crystal, case, theory, remark, harm. freq. [cm^-1]
amorphous SiO2 with a surface OH density of 4.1 nm⁻², "band of the twist of CH2 bonded to C and N (mixed with the wag of CH2 bonded to C and N; one mode per cell) at the reacting site after the step O-H* + (O)2Hf(NEtMe)2* → (O)3Hf(NEtMe)* + HNEtMe (earlier: Hf(NEtMe)4 binds at O-H and loses NEtMe as HNEtMe, then the grafted group loses NEtMe as HNEtMe to another O-H), in-plane cell area of 1.5 nm²", rev-vdW-DF2, "such values missed their lab check in r2SCAN+rVV10; one small patch, and a learned potential made the glass; the product may have lower forms", 1296